Computed values

Ag3Au3Ga2 (Cmcm)
functional: r2SCAN
ρλ figure of merit along the worst transport axis: 19.3 ×10⁻¹⁶ Ω m²

MgZr3Ru2 (P4/mmm)
functional: r2SCAN
ρλ figure of merit along the worst transport axis: 34.6 ×10⁻¹⁶ Ω m²

Al5Ag5Ca2 (No. 47)
functional: r2SCAN
ρλ figure of merit along the worst transport axis: 19.1 ×10⁻¹⁶ Ω m²

Zn15Ru2La2 (No. 166)
functional: r2SCAN
ρλ figure of merit along the worst transport axis: 40.5 ×10⁻¹⁶ Ω m²

PbCuEr (No. 186)
functional: r2SCAN
ρλ figure of merit along the worst transport axis: 124 ×10⁻¹⁶ Ω m²

Ru5NbSc2B2 (No. 127)
functional: r2SCAN
ρλ figure of merit along the worst transport axis: 21.9 ×10⁻¹⁶ Ω m²

MoNb3Ta (No. 8)
functional: r2SCAN
ρλ figure of merit along the worst transport axis: 7.69 ×10⁻¹⁶ Ω m²

La6SnS5 (C2/m)
functional: r²SCAN+rVV10
ρλ figure of merit along the worst transport axis: 25.6 ×10⁻¹⁶ Ω m²

Al5Cu4La2 (No. 69)
functional: r2SCAN
ρλ figure of merit along the worst transport axis: 34.9 ×10⁻¹⁶ Ω m²

Pd4VTi5 (No. 123)
functional: r2SCAN
ρλ figure of merit along the worst transport axis: 19.9 ×10⁻¹⁶ Ω m²
degree of spin polarization of the current: 25 %

Pt2FeHf6 (No. 38)
functional: r2SCAN
ρλ figure of merit along the worst transport axis: 39.6 ×10⁻¹⁶ Ω m²

SrBa (No. 65)
functional: r2SCAN
ρλ figure of merit along the worst transport axis: 59.9 ×10⁻¹⁶ Ω m²
degree of spin polarization of the current: 17 %